Formula	Symmetry	Case	Functional	Remark	Result	experiment
β-indium monoselenide	-	-	r2SCAN+D3(BJ)	-	lattice parameter a 4.021 Å; cell length c 16.96 Å; theoretical density 5.420 g cm⁻³; mean distance to the closest neighbouring atom 2.644 Å; minimum first-shell coordination distance d_min of In 2.644 Å; longest In bond length in the first coordination shell 2.787 Å	a = 4, c = 16.62 Å (β, exfoliated flakes, X-ray diffraction), density 5.55 g/cm³ (hexagonal)
AlNb2Mo	#71	-	rMS-RPBEl	-	formation energy -0.14 eV atom⁻¹	-
epsilon-molybdenum trioxide	-	(001) plane strained biaxially by -0.5%	r2SCAN+rVV10	-	longest Mo bond length in the first coordination shell 1.935 Å; strain perpendicular to the (001) plane 0.723 %	-
AgAlSTe	Cc	P1 order with 67% unlike pairs	DFT-LDA	doubtful: it includes the strain energy of another functional's geometry	total energy with respect to the I212121-ordered phase -14.19 meV atom⁻¹	-
Au3Ge	#194	-	r2SCAN meta-GGA	-	electronic DOS in a window of about ±0.2 eV centered on the Fermi energy 0.284 states/eV per atom	-
YbBiO2	#166	-	DFT (PBEsol)	-	formation energy -2.06 eV atom⁻¹	-
Na8Mo2N4SO3	#1	-	r2SCAN meta-GGA	-	atomic volume 16.1 Å³ per atom	-
wurtzite InAs	P63mc	+2% uniaxial strain along [0001]	PBE0	doubtful: the result may have an error that comes from the set-up or the analysis	E(ε) − E(0) 2.409 meV atom⁻¹; σ (uniaxial, tension positive) 2.119 GPa	-
In3Sb2As	#139	+0.8% axial strain in the [110] direction	WC	-	electronic DOS in a window of about ±0.2 eV centered on the Fermi energy 0.583 states/eV per atom	-
Ti3Mo5	#123	-	r2SCAN meta-GGA	-	atomic volume 15.7 Å³ per atom	-
AgSnBi	#70	-	DFT (PBEsol)	-	formation energy 0.02 eV atom⁻¹	-
wurtzite-stannite copper cadmium germanium sulfide	#31	(010) plane strained biaxially by -1%	HSE06 hybrid DFT	-	calculated minimum direct band gap 1.836 eV; E(ε) − E(0) 1.474 meV atom⁻¹; direction-averaged in-plane stress σip (positive for tension) -1.289 GPa	unstrained Cu2CdGeS4 (orthorhombic, Pmn21): band gap 2.05 eV